First-principles data

Compound  System  Method  Remark  Shift of the electron barrier (positive if the effective work function rises) [eV]
substitutional Al at the Ta site in an amorphous SiO2 stack between TaN(001) electrodes with 4.0 extra O/nm²  2.1 Å from the outermost atomic plane of the electrode at interface 1, coordinated by 5 N and 1 O, 8.0×10¹³ cm⁻²  HSE06  one site in one model; the defect moves or rebonds away from this site; includes another atom's leaving its site; another form of the defect shifts it differently; only its sign was checked against measurements  -1.31